Compound  Symmetry  Theory  Density [g/cm³]  Energy above competing phases [meV/atom]  Cohesive energy [eV/atom]
Y2RuO6  P212121  r²SCAN  5.47  62  6.08